First-principles data

Sb$_8$Te$_3$ in R$\bar{3}$m, #166; r²SCAN+D4; density 6.44 g/cm3; E$_{hull}$ (compound itself excluded from the hull) 6 meV per atom; density of states at the Fermi level 0.05 per eV per atom
Nb$_4$NiGa in P4/mcc, #124; r2SCAN; density 8.46 g/cm3; E$_{hull}$ (compound itself excluded from the hull) 28 meV per atom; E$_{coh}$ 5.78 eV per atom; density of states at the Fermi level 0.76 per eV per atom
La$_2$FeC in Immm, #71; r²SCAN+rVV10; density 5.65 g/cm3; E$_{hull}$ (compound itself excluded from the hull) 24 meV per atom; E$_{coh}$ 5.41 eV per atom; density of states at the Fermi level 0.56 per eV per atom
CaMnZr$_2$O$_6$ in R3, #146; r²SCAN+U; density 4.78 g/cm3; E$_{hull}$ (compound itself excluded from the hull) 32 meV per atom
CrB-type ZrAl in Cmcm; r2SCAN; density 5.00 g/cm3; E$_{hull}$ (compound itself excluded from the hull) 22 meV per atom; E$_{coh}$ 5.16 eV per atom; density of states at the Fermi level 0.58 per eV per atom [measured: density = 5.02 g/cm³ (X-ray density, Guinier X-ray diffraction)]
Cu$_2$MgSnTe$_4$ in I$\bar{4}$2m, #121; r2SCAN; density 5.40 g/cm3; E$_{hull}$ (compound itself excluded from the hull) 23 meV per atom; E$_{coh}$ 3.11 eV per atom
Al5C3N in P63/mmc; r2SCAN; density 3.08 g/cm3; E$_{hull}$ (compound itself excluded from the hull) 47 meV per atom; E$_{coh}$ 5.55 eV per atom [measured: Al5C3N (P63mc): density = 3.039 g/cm³ (X-ray density, X-ray diffraction)]
MgSO$_4$ in Pnma, #62; r2SCAN; density 2.93 g/cm3; E$_{hull}$ (compound itself excluded from the hull) 5 meV per atom; E$_{coh}$ 4.79 eV per atom [measured: MgSO4 (orthorhombic): density = 2.93 g/cm³; MgSO4 (phase not stated): cohesive energy = 4.668 eV per atom (from formation enthalpy)]
Mo$_2$Co$_3$Si Laves phase; PBEsol; density 9.38 g/cm3; E$_{hull}$ (compound itself excluded from the hull) -37 meV per atom; density of states at the Fermi level 1.19 per eV per atom
Hf$_2$SiAsTe$_2$ in P$\bar{4}$m2, #115; r²SCAN+D4; density 8.52 g/cm3; E$_{hull}$ (compound itself excluded from the hull) 42 meV per atom; density of states at the Fermi level 0.21 per eV per atom
Pd$_2$Si in P$\bar{6}$2m, #189; r2SCAN; density 9.45 g/cm3; E$_{hull}$ (compound itself excluded from the hull) -102 meV per atom; E$_{coh}$ 4.97 eV per atom; density of states at the Fermi level 0.19 per eV per atom [measured: density = 9.589 g/cm³ (Fe2P type, X-ray density)]
Th$_3$AsN$_3$ in R$\bar{3}$, #148; r²SCAN+rVV10; density 8.95 g/cm3; E$_{hull}$ (compound itself excluded from the hull) 23 meV per atom; E$_{coh}$ 7.05 eV per atom
Mg2BN2Br in C2/c; r²SCAN+rVV10; density 3.03 g/cm3; E$_{hull}$ (compound itself excluded from the hull) 10 meV per atom; E$_{coh}$ 4.79 eV per atom [measured: Mg2BN2Br (monoclinic): density = 3.004 g/cm³ (powder, X-ray density)]
ScNiZn in Cmcm, #63; r²SCAN+rVV10; density 6.20 g/cm3; E$_{hull}$ (compound itself excluded from the hull) -16 meV per atom; E$_{coh}$ 4.08 eV per atom; density of states at the Fermi level 0.57 per eV per atom
Sr$_3$Al$_2$P$_4$ in C2/c, #15; r2SCAN; density 3.26 g/cm3; E$_{hull}$ (compound itself excluded from the hull) -48 meV per atom; E$_{coh}$ 4.09 eV per atom
YPt$_4$In$_4$ in P6$_3$/mmc, #194; r2SCAN; density 12.17 g/cm3; E$_{hull}$ (compound itself excluded from the hull) -6 meV per atom; E$_{coh}$ 4.86 eV per atom; density of states at the Fermi level 0.37 per eV per atom
KAu$_4$Sn$_2$ in I4/mcm, #140; r2SCAN; density 10.67 g/cm3; E$_{hull}$ (compound itself excluded from the hull) 23 meV per atom; E$_{coh}$ 3.24 eV per atom; density of states at the Fermi level 0.31 per eV per atom
Sc$_5$Ga$_3$ in C2/m, #12; r2SCAN; density 4.31 g/cm3; E$_{hull}$ (compound itself excluded from the hull) 9 meV per atom; E$_{coh}$ 4.18 eV per atom; density of states at the Fermi level 0.80 per eV per atom
LaCu in Cmcm; r2SCAN; density 6.73 g/cm3; E$_{coh}$ 4.06 eV per atom
LiIrO$_3$ in Cmcm, #63, non-spin-polarized; r2SCAN; density 8.15 g/cm3; E$_{coh}$ 4.63 eV per atom; density of states at the Fermi level 0.539 per eV per atom
Y3GaC3 in Pmma; r²SCAN+rVV10; density 5.03 g/cm3; E$_{hull}$ (compound itself excluded from the hull) 8 meV per atom; E$_{coh}$ 6.16 eV per atom; density of states at the Fermi level 0.30 per eV per atom
Ce$_2$MgSi$_2$ in P4/mbm, #127; r2SCAN; density 4.98 g/cm3; E$_{hull}$ (compound itself excluded from the hull) -58 meV per atom; E$_{coh}$ 4.47 eV per atom; density of states at the Fermi level 0.86 per eV per atom
quartz-type BPO$_4$ in P3$_1$21, #152; r²SCAN+rVV10; density 3.11 g/cm3; E$_{hull}$ (compound itself excluded from the hull) 19 meV per atom; E$_{coh}$ 6.01 eV per atom [measured: density = 3.069 g/cm³ (high-pressure trigonal, quartz form, X-ray density)]
defect chalcopyrite MnGa$_2$S$_4$; r2SCAN; density 3.50 g/cm3; E$_{hull}$ (compound itself excluded from the hull) -17 meV per atom; E$_{coh}$ 3.88 eV per atom [measured: MnGa2S4 (α, C2/c): density = 3.6 g/cm³ (X-ray density)]
Ti2Mo3Si3 in I4/m; r2SCAN; density 6.70 g/cm3; E$_{hull}$ (compound itself excluded from the hull) -19 meV per atom; E$_{coh}$ 5.65 eV per atom; density of states at the Fermi level 0.64 per eV per atom
AgSb$_2$As in P4mm, #99; r2SCAN; density 7.28 g/cm3; E$_{hull}$ (compound itself excluded from the hull) 129 meV per atom; E$_{coh}$ 2.58 eV per atom; density of states at the Fermi level 0.35 per eV per atom
NaCl-type TmP; r2SCAN; density 7.66 g/cm3; E$_{hull}$ (compound itself excluded from the hull) -282 meV per atom; density of states at the Fermi level 0.08 per eV per atom [measured: density = 7.669 g/cm³ (X-ray)]
CaMg2Si2 in P4/mmm; r2SCAN; density 2.26 g/cm3; E$_{hull}$ (compound itself excluded from the hull) 45 meV per atom; E$_{coh}$ 3.29 eV per atom; density of states at the Fermi level 0.28 per eV per atom
Hf2Be2Ga in P4/mbm; r2SCAN; density 9.94 g/cm3; E$_{hull}$ (compound itself excluded from the hull) -11 meV per atom; E$_{coh}$ 5.03 eV per atom; density of states at the Fermi level 0.34 per eV per atom
V in Pm$\bar{3}$m, #221, non-spin-polarized; r2SCAN; density 6.32 g/cm3; E$_{coh}$ 4.60 eV per atom; density of states at the Fermi level 1.602 per eV per atom [measured: V (Im-3m): density = 5.98 g/cm³ (single crystal, 298 K, X-ray diffraction); V (phase not stated): cohesive energy = 5.34 eV per atom (sublimation energy at 298 K)]
RbLuZnSe$_3$ in Cmcm, #63; r²SCAN+rVV10; density 5.74 g/cm3; E$_{hull}$ (compound itself excluded from the hull) -10 meV per atom; E$_{coh}$ 4.13 eV per atom
cubic SrSnO$_3$; r²SCAN+rVV10; density 6.36 g/cm3; E$_{hull}$ (compound itself excluded from the hull) 35 meV per atom; E$_{coh}$ 5.32 eV per atom [measured: SrSnO3 (orthorhombic, Pnma): density = 6.56 g/cm³ (powder, X-ray density)]